At the r²SCAN level, neutral interstitial hydrogen in Ca2Rh3As (space group R-3m) (24-atom supercell, referenced to the pure elements) shows a formation energy of -0.20 eV.
At the MACE-MPA-0 (machine-learned potential) level, Sr2CuS2O (space group Immm) (remark: doubtful: the cell and its end members may not have kept one structure) shows a ΔH_mix relative to Sr2CuO3 (Immm) and Sr2CuS3 (Immm) of 55.03 meV per atom.
According to r²SCAN, a neutral As vacancy in CaLaPd2As2 (space group P-3m1) (24-atom cell) (remark: doubtful) has an electronic density of states near the Fermi level (within about 0.4 eV) of 0.310 states/eV per atom.
According to HISS, a (110) slab of Ir2PdGa3 (space group P4/mmm) (film thickness 6.2 Å) has a work function Φ of 4.90 eV.
At the r²SCAN level, phosphorus substituting for lead (site 1 of 2) in lead tetroxide (space group Pbam) (on 1 of 12 sublattice sites) (remark: doubtful) shows a net spin magnetic moment per cell of 0.333 μB and a largest local spin magnetic moment μ_spin of 0.062 μB.
At the HSE06 level, a thin film exposing the (110) face of MnCo2Al (approximately 10 Å thick, with Sn on the outermost Al sites) shows a net magnetic moment μ of 1.51 μB/atom.
At the r²SCAN level, neutral interstitial oxygen in MgScZr (space group P4/nmm) (supercell of 24 atoms) shows an electronic density of states near the Fermi level (within about 0.4 eV) of 0.841 states/eV per atom.
According to optB86b-vdW, PdCu3Ag5 (space group Imm2) (remark: doubtful: it includes the strain energy of another functional's geometry) has a ΔH_mix relative to PdCu8 (I4/mmm) and PdAg8 (I4/mmm) of 68.67 meV per atom.
According to PBEsol, Fe3Co2Ni7 (space group Pmmm) has an E_form of -0.07 eV atom⁻¹.
According to HSE06, a thin film exposing the (100) face of PdAgF4 (thickness ≈ 11 Å, indexed as {110} in the underlying tetragonal cell, Br substituted for the outermost F) has an electronic density of states near the Fermi level (within about 0.2 eV) of 0.317 states/eV per atom.
According to HSE06, a (100) slab of FeCoPt2 (space group I4/mmm) (film thickness 9.4 Å) has a calculated E_g of 0.00 eV.
According to SevenNet-0 (machine-learned potential), Pb substituting for Mg in MgAg2Zn (space group Fm-3m) (1 in 8) has a substitution energy E_sub of 1.24 eV.
At the TM level, molybdenum shows an electronic density of states near the Fermi level (within about 0.4 eV) of 0.649 states/eV per atom.
According to r2SCAN+SOC, a neutral titanium vacancy defect in TiW3 (space group Fm-3m) (supercell of 32 atoms) has an electronic density of states near the Fermi level (within about 0.4 eV) of 0.765 states/eV per atom.
At the vdW-DF3-opt2 level, a (10-10) slab of Ni3Cu5In4 (space group P-3m1) (film thickness 7.4 Å) (remark: doubtful: it includes the strain energy of another functional's geometry) shows a surface energy γ of 1.27 J/m2.
According to TM, a neutral titanium antisite on the strontium site in SrPbTi2O6 (space group C2/m) (supercell of 40 atoms) (remark: doubtful) has a net spin magnetic moment per cell of 0.295 μB and a largest local spin magnetic moment μ_spin of 0.511 μB.
At the N12-SX level, a (110) slab of Fr2KAlCl6 (space group Fm-3m) (film thickness 7.5 Å) shows a calculated E_g of 5.20 eV.
At the vdW-DF-cx level, a neutral hafnium vacancy defect in HfSn2SiO8 (space group I-4m2) (supercell of 48 atoms) shows a net spin magnetic moment per cell of 4 μB and a largest local spin magnetic moment μ_spin of 0.417 μB.
At the MACE-MPA-0 (machine-learned potential) level, Zr4N5 (space group I4/m) shows an E_form of -1.60 eV atom⁻¹.
At the r2SCAN+SOC level, a (110) slab of TiRuRhZn (space group F-43m) (film thickness 8.5 Å) shows an electronic density of states near the Fermi level (within about 0.2 eV) of 0.559 states/eV per atom.
At the PET-OMat-S (machine-learned potential) level, lanthanum substituting for yttrium in YRhH6 (space group R-3m) (on 1 of 8 sublattice sites) shows a substitution energy E_sub of -0.51 eV.
According to r2SCAN+D3(BJ), Ta substituting for Nb (8-fold site) in Nb5Se2 (space group I4/mmm) (1 in 25) has an a-axis lattice constant of 3.349 Å, a lattice constant c of 23.28 Å, an average distance from the dopant site to its 8 nearest neighbors of 2.868 Å and a relative change in volume per atom of -0.006 %.
At the PBEsol+D3(BJ)+SOC level, La4SiGeBr4 (space group P2/m) (remark: doubtful: the gap is so narrow that the bands may be inverted) shows an average electron effective mass of 0.29 m_0.
According to HSE06, Rb2H2SeO2Cl4 (space group Cmc21) has a calculated largest energy gap near the Fermi level of 3.779 eV and a calculated energy gap between occupied and unoccupied states of 3.779 eV.